Computed values

With r2SCAN+rVV10, we obtain for potassium sodium thallium bromide (K3NaTl2Br6) [C2/m] an effective mass of electrons of 0.58 mₑ.

Calculations on C22H18N4O4 [P-1] with r2SCAN+rVV10 yield a minimum hydrogen–nitrogen bond distance d_min of 1.01 Å, a minimum carbon–hydrogen bond distance d_min of 1.08 Å, a minimum carbon–oxygen bond distance d_min of 1.25 Å, a minimum carbon–nitrogen bond distance d_min of 1.33 Å and a C–C nearest-neighbor distance of 1.37 Å.

With r2SCAN+U, we obtain for praseodymium nickel zirconium oxide (Pr2NiZrO6) [P21/c] a G of 71.6 GPa, a Young's modulus of elasticity of 188 GPa, a ν of 0.31, a ρ_calc of 6.74 g/cm³, a modulus of hydrostatic compression of 165 GPa and a universal anisotropy index A^U of 0.13.

Calculations on CaHAt2 [P-1] with r2SCAN+rVV10 shifted to the HSE06 gap yield a lowest photon energy with direct absorption coefficient α_dir ≥ 1 μm⁻¹ of 4.64 eV, a calculated onset energy in excess of the band gap Eg of 0.23 eV, a lowest photon energy with direct absorption coefficient α_dir ≥ 10 μm⁻¹ of 4.93 eV, a direct-transition absorption coefficient α(589 nm) of 0.00 per μm and an ideal solar cell efficiency for a 0.5 μm thick absorber with direct absorption only of 0.0 %.

Calculations on KTlS4 [P1] with r2SCAN+rVV10 yield an electron effective mass for density of states calculations of 0.29 mₑ, an electron effective density of states (Nc) at 300 K of 3.9e+18 cm⁻³, an energy separation between the two lowest conduction bands of 0.68 eV, a hole effective mass of 0.56 mₑ, a DOS effective mass m*_DOS (holes) of 0.62 mₑ and a VB effective density of states at 300 K of 1.2e+19 cm⁻³.

With r²SCAN, we obtain for intermetallic GdCd2 [P6/mmm] a maximum ρλ over the transport axes of 18.2 ×10⁻¹⁶ Ω m² and a transport spin polarization of 7 %.

Calculations on manganese cobalt indium carbide (Mn2CoInC) [P4/mmm] with r²SCAN yield a minimum cobalt–carbon bond distance d_min of 1.94 Å, a minimum manganese–carbon bond distance d_min of 2.03 Å and a minimum manganese–indium bond distance d_min of 2.81 Å.

Calculations on radium platinum hydride (RaPtH6) [R-3m] with HSE yield a calculated electronic band gap of 4.20 eV.

With r²SCAN, we obtain for YAlGeO5 [C2/c] an effective mass of electrons of 0.46 mₑ.

With r²SCAN, we obtain for intermetallic Ni3Pt4Al2 [C2/m] a net spin magnetisation including spin-orbit coupling of 1.77 μB per formula unit.

Calculations on TlCuSbBr6 [C2] with r2SCAN+rVV10 yield an electron effective mass at 5° from the normal to the bc plane of 7.4 mₑ, an effective mass of electrons at an angle of 5° to the crystallographic c axis of 20 mₑ and an electron effective mass along b of 47 mₑ.

Calculations on yttrium indium nitride (Y4InN3) [P63/mmc] with r²SCAN yield a mean imaginary part of the interband dielectric function from 800 to 2500 nm of 15.